{"compound": "elemental silicon", "system": "defect pair of an interstitial N atom and a substitutional As atom, q = 0, point group Cs", "method": "RPBE at r2SCAN's lattice", "mean distance from N to 2 Si neighbours (for the defect's N, 64-site cell, one k-point) [Å]": 1.733}